Q: What does PBEsol give for the (11-20) facet of Al3NP2 (P3m1) (3.6 Å thin film)?
A: The E_vac − E_CBM is 3.90 eV.

Task: estimate the PBE+D3(BJ) result for a nanosheet of MoWO4 (Cm) (2 layers thick).
Answer: E_vac − E_CBM 5.38 eV